Calculated properties

the gas-phase dissociation RhClBr2 → RhBr2 + Cl
functional: ωB97M-V//ωB97X-D3(BJ)
remark: not checked against measurements; a ground state's spin is unsure
bond dissociation energy at 0 K: 2.10 eV

[GeF$_2$(OH)$_2$(H$_2$O)$_2$] in aqueous solution, octahedral, singlet
functional: B3LYP-D4/C-PCM with no outer waters
highest harmonic wavenumber: 3799 cm-1

SiH3(NEt2) adsorbed on amorphous SiO2 with 4.1 OH per nm², coverage 0.69 per nm², intact
functional: r2SCAN+rVV10
remark: one small patch, and a learned potential made the glass; the surface is metastable, as it has a lower form
net Bader charge on the adsorbate: 0.10 e
vacuum level shift on adsorption: -0.25 eV

nickel monosilicide (Pnma, #62), freestanding [010]-oriented nanowire, 1 nm in diameter,, 22 atoms per repeat, as Ni11Si11, in a competing spin state with moments of up to 0.1 μB that sum to 0.44 μB
functional: r2SCAN
relative energy per 22-atom cell (above its nonmagnetic state): -0.003 eV

a-InGaZnO$_4$ obtained at a quenching rate of 270 K ps⁻¹, Ga atom (bonded to 4 O; to 5 O without the defect; 3.90 Å from the defect) at an O vacancy (charge +2; the missing O was bonded to 1 In, 1 Ga and 1 Zn; nearest metals Zn at 1.7 Å, In at 2.1 Å, Ga at 2.9 Å, Zn at 3.2 Å and Zn at 3.5 Å)
functional: LAK on r2SCAN geometries
remark: such values missed their lab check; a learned potential made the glass; includes a lasting rearrangement of the glass; the sign means little, as η is near 1
quadrupole coupling C_Q of ⁷¹Ga: 24.2 MHz

rutile titanium(IV) oxide, Ga$_{Ti}$, charge +1, spin 1, about Cs symmetry, nucleus: Ti with 6 O at 1.84 to 2.13 Å, 2.13 Å from the atom with the most spin, mean of 2 alike
functional: HSE06
isotropic ⁴⁷Ti hyperfine coupling a: 1.48 MHz
axial ⁴⁷Ti hyperfine coupling b (A∥ = a + 2b): -0.08 MHz
quadrupole coupling eQVzz/h of ⁴⁷Ti: -16.0 MHz
field-gradient asymmetry η: 0.17
net spin on the atom (in its Voronoi cell): -0.021 electrons
net s spin on the atom (in its PAW sphere): -0.001 electrons

gas-phase dissociation InCl2(dmae)⁻ → InCl2 + dmae⁻, dmae: 2-dimethylaminoethoxo
functional: ωB97M-V//ωB97X-D3(BJ)
remark: not checked against measurements
dissociation energy at 0 K: 3.51 eV

Pd2Si (P-62m), 0.2 at.% excess Si
functional: r2SCAN + dilute-defect thermodynamics
remark: this method missed its lab check on diffusion in compounds; the crystal distorts easily, so it may depend on the cell
effective activation energy at 300 °C of diffusion by the Pd vacancy, formation plus migration (along c): 1.43 eV
effective activation energy at 300 °C of diffusion by the Si vacancy, formation plus migration (along c): 1.99 eV
effective activation energy at 300 °C of diffusion by the Pd interstitial, formation plus migration (along c): 2.33 eV
effective activation energy at 300 °C of diffusion by the Si interstitial, formation plus migration (along c): 0.00 eV

N on O's site in a stack of monoclinic HfO$_2$(001) between Ti$_3$AlC(001) electrodes, 1.7 Å from the electrode's outer plane at interface 1, at a site bonded to 2 Hf + 1 Ti, 7.5×10¹³ per cm²
functional: LAK
remark: one site in one model; the defect moves or rebonds away from this site
number of Bader electrons that the electrode gains from the defect: -0.86
Bader charge of the N atom: -2.03 e

free-standing (11-20) film of 5 cation layers cut from hexagonal (P-3m1) La2O3, indexed on a 3.9 × 3.9 × 6.1 Å cell, bare
functional: r2SCAN+rVV10
remark: not checked against measurements
surface stress along the cell's 6.08 Å edge (positive if tensile): -0.34 N/m
surface stress perpendicular to the cell's 6.08 Å edge (positive if tensile): 1.50 N/m
magnitude of the shear surface stress along the cell's 6.08 Å edge: 1.06 N/m

the gas-phase reaction ZrF4 + H2O → ZrF3(OH) + HF
functional: r2SCAN-D4//PBE0-D3(BJ)
remark: not checked against measurements
reaction enthalpy at 298 K: 46.9 kJ/mol

bilayer InSe (parallel, AbbA BccB → AbbA CaaC sliding), at -2% biaxial strain, sites lettered from the bottom, anions in capitals
functional: LDA
remark: not checked against measurements; the LDA lacks long-range dispersion
interlayer binding energy: 9.85 meV/Å²

gaseous NbF, name: niobium monofluoride
functional: r2SCAN-D4//ωB97X-D3(BJ)
remark: not checked against measurements; a ground state's spin is unsure
adiabatic electron affinity: 0.69 eV
anion vertical detachment energy: 0.72 eV

gallium mononitride, (B$_{Ga}$–V$_{Ga}$) defect complex, charge 0, spin 3/2, about C1 symmetry, nucleus: Ga with 4 N at 1.92 to 1.95 Å, 5.44 Å from the atom with the most spin
functional: HSE06
remark: the isotropic part lacks core polarization
principal ⁶⁹Ga hyperfine value (smallest in size): -33.7 MHz
principal ⁶⁹Ga hyperfine value (middle in size): -34.0 MHz
principal ⁶⁹Ga hyperfine value (largest in size): -34.6 MHz

AlIr (Pm$\bar{3}$m, #221), slip along [001] on the (110) plane
functional: LDA on r2SCAN geometries
remark: not checked against measurements
unstable stacking fault energy (relaxed only along the normal): 1866 mJ/m²

HNMe2 adsorbed on fluorinated wurtzite ZnO(10-10), with 11.9 F per nm², coverage 0.75 per nm², intact
functional: r2SCAN+rVV10
remark: the surface is metastable, as it has a lower form; a bond of the surface opens
shortest bond from adsorbate N to surface Zn: 2.01 Å
shortest hydrogen bond (N-H···F, from the adsorbate's H to the acceptor): 1.99 Å
largest change in C-N bond length on adsorption: 0.027 Å
largest change in N-H bond length on adsorption: 0.012 Å
largest change in C-H bond length on adsorption: -0.010 Å

gas-phase dissociation SnMe(NMe2) → Sn(NMe2) + CH3
functional: PBE0-D3(BJ)//ωB97X-D3(BJ)
remark: not checked against measurements
bond dissociation energy at 0 K: 2.38 eV

AB-type thermal ALD process (A = TiI4, B = SiH2Cl2) for TiSi2 on Si-terminated TiSi2(111) in the C54 structure, doses: 10 Pa for 2 s then 100 Pa for 10 s, with 5 s purges
functional: a mean-field microkinetic model on rev-vdW-DF2 (worse than guessing on published processes)
remark: this model missed its lab check; some by-products' volatility is assumed; whether it grows is reversed if a metal atom can join or leave the film with one halogen; saturation is unsure, as dense layers rebuild the surface; no growth of TiSi2; that may be false, as this functional puts deposition too far uphill
net Si growth per cycle (100 °C): 0.00 atoms/nm²
net Ti growth per cycle (100 °C): 0.00 atoms/nm²
net Si growth per cycle (200 °C): 0.023 atoms/nm²
net Ti growth per cycle (200 °C): 0.012 atoms/nm²
net Si growth per cycle (300 °C): 0.12 atoms/nm²
net Ti growth per cycle (300 °C): 0.059 atoms/nm²

Si–Si bond scission by HF$_2$⁻ in water for the silicon model cluster SiH$_2$(OH)–Si(OH)$_3$, 3 further explicit waters, etchant at 1 mol/L, associative path
functional: DLPNO-CCSD(T)/CBS//B3LYP-D4 plus ωB97M-V/SMD solvation
remark: this method missed its lab check; the change with temperature is unreliable; B3LYP-D4 and ωB97M-V disagree, so the saddle may be misplaced
log10 of the Eyring rate per bond in s⁻¹ (80 °C, 1 mol/L of etchant): -2.1

monoclinic zirconium oxide (P2$_1$/c, #14), (V$_{O}$–H$_{i}$) defect complex, charge -2, spin 1/2, on the O site with 4 Zr at a mean 2.21 Å, about C1 symmetry
functional: HSE06
net spin on all the H atoms: 0.02 electrons
net spin on all the O atoms: 0.26 electrons
net spin on all the Zr atoms: 0.72 electrons

a-InGaZnO (In:Ga:Zn = 5:1:6), hydroxyl's H at interstitial H (charge -1; with two electrons trapped on metals)
functional: LAK on r2SCAN geometries
remark: such values missed their lab check, which had only other elements; a learned potential made the glass; most sites may ionize in a larger cell; some sites aren't minima in HSE06; most sites include a lasting rearrangement of the glass; most sites are probably less stable than at charge +1
size of the quadrupole coupling C_Q of ²H (mean over the 4 sites where its O is bonded to 1 In and 2 Zn): 0.239 MHz

the reaction Al(CH3)* + H* → Al* + CH4* on Al-terminated θ-CuAl2(001)
functional: rev-vdW-DF2
Al-C distance in the transition state (breaking bond): 2.23 Å
C-H distance in the transition state (forming bond): 1.48 Å
magnitude of the transition state's imaginary frequency (rigid slab): 1274 cm-1
net Bader charge on the adsorbate in the transition state: -0.24 e
zero-point correction to the forward barrier: -0.01 eV

production of OH⁻ plus GeH by dissociative attachment of a free electron to vapor-phase GeH(OH)
functional: PBE0-D3(BJ)//ωB97X-D3(BJ)
remark: not checked against measurements
thermochemical threshold energy at 0 K: 2.58 eV

gallia (C2/m, #12), β-gallia-type structure, axes b < c < a, β = 104°
functional: r2SCAN
lattice constant a: 12.273 Å
lattice constant b: 3.045 Å
lattice constant c: 5.818 Å
cell angle β: 103.79 degrees

hydroxylated bixbyite In$_2$O$_3$(111) with 3.4×10¹⁴ cm⁻² bridging OH groups, reaction O-H* + Sn(NMe2)4 → O-Sn(NMe2)3* + HNMe2 (first ligand exchange), 1.78 nm² cell
functional: r2SCAN+rVV10
length of the new Sn-O bond in the product: 1.92 Å

a-Al$_2$O$_3$ (7.2 OH/nm²), reaction Ru(PhEt)(Et-chd) → Ru(PhEt)* + Et-chd (Ru(PhEt)(Et-chd) = (1-ethyl-1,4-cyclohexadiene)(ethylbenzene)ruthenium), 1.11 nm² cell, gas at 10 Pa
functional: transition-state theory on r2SCAN+rVV10
remark: this method missed its lab check on sticking probabilities; a lower path may exist; an upper limit; from a constrained structure, not a true saddle; one patch of a glass that a learned potential made; the slab has a lower form; with estimated vibrations
log10 of the net rate per site in s⁻¹, ignoring competing reactions (150 °C): -19.9
log10 of the net rate per site in s⁻¹, ignoring competing reactions (250 °C): -16.3
log10 of the net rate per site in s⁻¹, ignoring competing reactions (350 °C): -13.9
log10 of the net rate per site in s⁻¹, ignoring competing reactions (450 °C): -12.3

aqueous [Hf(O2)(OH)4(H2O)]²⁻, distorted pentagonal bipyramidal, singlet, ligand bound by 2 O; ligand, in any protonation state: peroxide
functional: ωB97M-V/SMD//B3LYP-D4 with no outer waters
HOMO energy: -8.332 eV
LUMO energy (may be a diffuse state): 0.897 eV
continuum solvation energy: -987.4 kJ/mol
dipole moment (about the center of mass): 10.95 D

β-trisilicon tetranitride, (B$_{Si}$–C$_{N}$) defect complex, charge +1, spin 1/2, on the N site with 3 Si at a mean 1.73 Å, about C1 symmetry, nucleus: C with 1 N at 1.54 Å and 2 Si at 1.88 Å, part of the defect and with the most spin
functional: PBEsol on HSE06 geometries
isotropic ¹³C hyperfine coupling a: 105 MHz
axial ¹³C hyperfine coupling b (A∥ = a + 2b): 64.5 MHz
net spin on the atom (in its Voronoi cell): 0.674 electrons

CNH$_2$* → NH$_2$* + C* on Ir(111)
functional: rev-vdW-DF2
remark: this method missed its lab check
activation barrier from the adsorbed reactant: 1.80 eV

amorphous Ga-Zn-O with Ga:Zn = 1:2, Ga atom (bonded to 4 O; 3.35 Å from the defect) at interstitial H (charge +1; as a hydroxyl; nearest metals Zn at 2.5 Å, Zn at 2.5 Å, Zn at 2.7 Å, Zn at 2.9 Å and Zn at 3.2 Å)
functional: LAK on r2SCAN geometries
remark: such values missed their lab check; a learned potential made the glass; includes a lasting rearrangement of the glass
quadrupole coupling C_Q of ⁷¹Ga: -5.3 MHz

α-As2Te3 (C2/m), interstitial Si, in the growth that favours it most, with chemical potentials relative to the elements of -0.28 eV for Si
functional: r2SCAN+rVV10 with HSE06 band edges
remark: a lower state may be missing; the defect may not keep this charge in a larger cell; not checked against measurements
formation energy with Fermi level at valence band top (charge +3): 0.48 eV

antipolar orthorhombic Pbca Hf$_{0.5}$Zr$_{0.5}$O$_2$ with a magnesium cation fraction of 6.25% and a compensating oxygen-vacancy concentration of 3.12% of O sites, stress-free, one quasi-random Hf15Zr15Mg2O62 cell
functional: LDA
remark: not checked against measurements
shortest edge of the pseudocubic cell: 4.973 Å
middle edge of the pseudocubic cell: 5.042 Å
longest edge of the pseudocubic cell: 5.151 Å